FePd (space group P4/nmm) / r²SCAN / ΔHf -0.12 eV/atom
Cs3Cr2F12 (space group R3m, #160) / r2SCAN+U / ΔHf -2.81 eV/atom